Calculated properties

- rhombohedral Pb₂GeSi₂ (R-3m), fixed Sn₂GeSi₂ cell: optB86b-vdW (remark: doubtful: a control may not isolate what it is meant to, or may not be quite as described) near-Fermi-level density of states (DOS, window half-width ≈ 0.2 eV) 0.275 states/eV per atom
- Cu6SnSb (Fm-3m), on the lattice of Rh6SnSb: DFT (LDA) near-Fermi-level density of states (DOS, window half-width ≈ 0.2 eV) 0.302 states/eV per atom
- TaAl (P213): LAK near-Fermi-level density of states (DOS, window half-width ≈ 0.2 eV) 0.725 states/eV per atom
- rhombohedral BaLaTe₂ (barium lanthanum telluride) (R-3m), +1% biaxial strain parallel to (0001): DFT (r2SCAN) near-Fermi-level density of states (DOS, window half-width ≈ 0.2 eV) 0.527 states/eV per atom, mean Fermi velocity ⟨vF⟩ 5.088 10⁵ m/s, energy relative to the unstrained structure 1.362 meV atom⁻¹, mean biaxial stress (tension positive) 0.554 GPa
- hexagonal Si₂CGe (P6₃mc), -0.75% biaxial strain parallel to (0001): hybrid DFT (HSE06) near-Fermi-level density of states (DOS, window half-width ≈ 0.2 eV) 0.128 states/eV per atom
- CaPtAl (P-62m): HSE12s near-Fermi-level density of states (DOS, window half-width ≈ 0.2 eV) 0.335 states/eV per atom
- rhombohedral GaAl₂BSb₄ (R3m): r2SCAN+SOC near-Fermi-level density of states (DOS, window half-width ≈ 0.2 eV) 0.022 states/eV per atom
- 3R-niobium(IV) selenide, (0001) in-plane biaxial strain of +1%, no out-of-plane cell relaxation: HSE12s near-Fermi-level density of states (DOS, window half-width ≈ 0.2 eV) 0.803 states/eV per atom, mean Fermi velocity ⟨vF⟩ 2.647 10⁵ m/s
- tetragonal SrAuZn₂Ge (strontium gold zinc germanide) (I4mm), fixed CaAuZn₂Ge cell: AM05 near-Fermi-level density of states (DOS, window half-width ≈ 0.2 eV) 0.300 states/eV per atom
- tetragonal Zr₂Cd intermetallic (I4/mmm): DFT (r2SCAN) near-Fermi-level density of states (DOS, window half-width ≈ 0.2 eV) 0.867 states/eV per atom, mean Fermi velocity ⟨vF⟩ 3.370 10⁵ m/s, Drude ħω_p (rms average over x, y and z) 4.179 eV, unscreened plasma energy in the basal plane 4.298 eV, intraband plasma energy for polarisation parallel to the c axis 3.930 eV, directionally averaged resistivity–mean free path product 12.75 10⁻¹⁶ Ω m²
- orthorhombic Mo₂AlRh intermetallic (Cmmm): LDA (VWN) (remark: doubtful) near-Fermi-level density of states (DOS, window half-width ≈ 0.2 eV) 0.695 states/eV per atom, mean Fermi velocity ⟨vF⟩ 4.452 10⁵ m/s
- ZnWF6 (R-3): DFT-PBEsol near-Fermi-level density of states (DOS, window half-width ≈ 0.2 eV) 1.789 states/eV per atom
- monoclinic WTiN (tungsten titanium nitride) (C2/m): DFT (r2SCAN) near-Fermi-level density of states (DOS, window half-width ≈ 0.2 eV) 0.590 states/eV per atom, Drude ħω_p (rms average over x, y and z) 2.979 eV, directionally averaged resistivity–mean free path product 16.61 10⁻¹⁶ Ω m²
- trigonal Hf₃S₄Te₂ (P3m1): r2SCAN+D3(BJ) near-Fermi-level density of states (DOS, window half-width ≈ 0.2 eV) 0.188 states/eV per atom
- orthorhombic La₃In₂ intermetallic (Immm), -3.6% biaxial strain parallel to (010): BLYP (remark: doubtful: it relaxed to a cell whose proportions differ from the given one's by over 8%) near-Fermi-level density of states (DOS, window half-width ≈ 0.2 eV) 1.155 states/eV per atom, energy relative to the unstrained structure 17.53 meV atom⁻¹, mean biaxial stress (tension positive) -2.297 GPa
- trigonal Cu₂Ga₃ intermetallic (P-3m1), uniaxial [0001] strain of +0.75%: r2SCAN+D3(BJ) near-Fermi-level density of states (DOS, window half-width ≈ 0.2 eV) 0.351 states/eV per atom
- tetragonal YZr₂N₃ (yttrium zirconium nitride) (I4/mmm), -1% biaxial strain parallel to (001): DFT-PBEsol near-Fermi-level density of states (DOS, window half-width ≈ 0.2 eV) 0.259 states/eV per atom, energy relative to the unstrained structure 4.535 meV atom⁻¹, mean biaxial stress (tension positive) -5.914 GPa
- Hf4InB2P (P-6m2), on the lattice of Nb4InB2P: r2SCAN+D3(BJ)+SOC near-Fermi-level density of states (DOS, window half-width ≈ 0.2 eV) 0.424 states/eV per atom
- trigonal Ti₂S₂SeTe (P3m1): r2SCAN+rVV10+SOC near-Fermi-level density of states (DOS, window half-width ≈ 0.2 eV) 0.388 states/eV per atom
- orthorhombic VGa intermetallic (Cmcm): DFT (LDA) near-Fermi-level density of states (DOS, window half-width ≈ 0.2 eV) 0.586 states/eV per atom, mean Fermi velocity ⟨vF⟩ 2.915 10⁵ m/s
- rocksalt mercury(II) sulfide: DFT (r2SCAN) near-Fermi-level density of states (DOS, window half-width ≈ 0.2 eV) 0.427 states/eV per atom, mean Fermi velocity ⟨vF⟩ 5.360 10⁵ m/s
- LiGaTe2 (P3m1), on the lattice of LiAlTe2: WC near-Fermi-level density of states (DOS, window half-width ≈ 0.2 eV) 0.257 states/eV per atom, mean Fermi velocity ⟨vF⟩ 3.778 10⁵ m/s
- rhombohedral In₂PSb (R3m), at p = 1.5 GPa: hybrid DFT (HSE06) near-Fermi-level density of states (DOS, window half-width ≈ 0.2 eV) 0.016 states/eV per atom
- tetragonal HfPdZn₂ intermetallic (P4/mmm): DFT (r2SCAN) near-Fermi-level density of states (DOS, window half-width ≈ 0.2 eV) 0.544 states/eV per atom, mean Fermi velocity ⟨vF⟩ 5.823 10⁵ m/s, Drude ħω_p (rms average over x, y and z) 6.186 eV, unscreened plasma energy in the basal plane 6.992 eV, directionally averaged resistivity–mean free path product 8.845 10⁻¹⁶ Ω m², resistivity–mean free path product in the basal plane 6.886 10⁻¹⁶ Ω m²
- Ag5Y (P4/mmm): DFT (r2SCAN) near-Fermi-level density of states (DOS, window half-width ≈ 0.2 eV) 0.359 states/eV per atom, Drude ħω_p (rms average over x, y and z) 5.807 eV, unscreened plasma energy in the basal plane 5.480 eV, intraband plasma energy for polarisation parallel to the c axis 6.411 eV, directionally averaged resistivity–mean free path product 12.69 10⁻¹⁶ Ω m², resistivity–mean free path product in the basal plane 14.33 10⁻¹⁶ Ω m²
- orthorhombic Sr₂MnO₃ (strontium manganese oxide) (Immm), fixed Sr₂CuO₃ cell: DFT (r2SCAN) near-Fermi-level density of states (DOS, window half-width ≈ 0.2 eV) 0.101 states/eV per atom, spin polarization P close to the Fermi level 5.81 %, largest local spin magnetic moment μ_spin 3.218 μB
- rhombohedral In₅N₂PAs₂ (R3m): DFT (LDA) near-Fermi-level density of states (DOS, window half-width ≈ 0.2 eV) 0.088 states/eV per atom
- cubic LaSc₃S₄ (lanthanum scandium sulfide) (Pm-3m), -0.75% biaxial strain parallel to (001): hybrid DFT (HSE06) near-Fermi-level density of states (DOS, window half-width ≈ 0.2 eV) 0.459 states/eV per atom, energy relative to the unstrained structure 1.827 meV atom⁻¹, mean biaxial stress (tension positive) -2.010 GPa
- orthorhombic Nb₂TaMo intermetallic (Pmmm), fixed Nb₂WMo cell: vdW-DF2 near-Fermi-level density of states (DOS, window half-width ≈ 0.2 eV) 1.259 states/eV per atom, mean Fermi velocity ⟨vF⟩ 4.967 10⁵ m/s
- damiaoite (PtIn₂): DFT-PBEsol near-Fermi-level density of states (DOS, window half-width ≈ 0.2 eV) 0.378 states/eV per atom, mean Fermi velocity ⟨vF⟩ 11.42 10⁵ m/s
- hexagonal VSn intermetallic (P6/mmm): DFT (LDA) near-Fermi-level density of states (DOS, window half-width ≈ 0.2 eV) 0.842 states/eV per atom
- hexagonal Mo₂Al intermetallic (P6₃/mmc): TPSS near-Fermi-level density of states (DOS, window half-width ≈ 0.2 eV) 0.817 states/eV per atom